Formula; Symmetry; Case; Theory; Remark; Result
MnS6F2; C2/m; sheet, 1 layer; HSE12s; not the ground state; largest spin moment on one atom 4.500 μB
Cd4MnS4Se; I-4, #82; -; PBEsol+U+SOC; -; "largest spin moment on one atom 4.550 μB; largest orbital moment on one atom, in size 0.002 μB"
HoPO4 (holmium phosphate); -; film, in (110) orientation,, thickness t ≈ 10 Å; PBEsol; -; largest spin moment on one atom 3.880 μB
wurtzite AlN; P63mc; Nb substituting for Al, 1 in 24; LDA; doubtful: differences from other cells or methods may come from unequal k-meshes, smearings or other settings; largest spin moment on one atom 1.313 μB
scheelite dysprosium vanadate(0 0 1); -; 5.6 Å thin film; r²SCAN+SOC; -; "largest spin moment on one atom 4.784 μB; largest orbital moment on one atom, in size 0.659 μB"
CoO8Cl2; -; sheet; MS1; -; largest spin moment on one atom 2.729 μB
Ba3MnN3; P6_3/m, #176; Ca(Ba), 1 in every 12 substituted; HSE06; -; largest spin moment on one atom 1.826 μB
SrMn2F6; C2/m, #12; -; HSEsol; not the ground state; largest spin moment on one atom 4.405 μB
VSe2 (vanadium diselenide); Cmce, #64; 2D slab, number of layers: 1; rVV10; -; largest spin moment on one atom 0.989 μB
CrBO4; I-4, #82; -; r2SCAN; -; largest spin moment on one atom 1.033 μB
rock-salt gallium nitride; -; W(Ga), 1 in every 16 substituted; r2SCAN; doubtful: differences from other cells or methods may come from unequal k-meshes, smearings or other settings; largest spin moment on one atom 1.607 μB
orthorhombic copper germanate; Pmma, #51; Au(Ge), 1 in every 6 substituted; SCAN+rVV10; not the ground state; largest spin moment on one atom 0.696 μB
LaCrS3(0 1 0); Pnma, #62; 7.5 Å thin film; r2SCAN; -; largest spin moment on one atom 2.832 μB
Zr3GeO8; I-42m, #121; Re(Zr) (4-fold site), doped with 16.7% rhenium; r2SCAN; doubtful: differences from other cells or methods may come from unequal k-meshes, smearings or other settings; largest spin moment on one atom 1.669 μB
FeBi2F8(1 1 0); C2/m, #12; 11.5 Å thin film; WC; -; largest spin moment on one atom 3.519 μB
La2FeMoCu2Al10; C2, #5; -; PBEsol; doubtful; largest spin moment on one atom 0.454 μB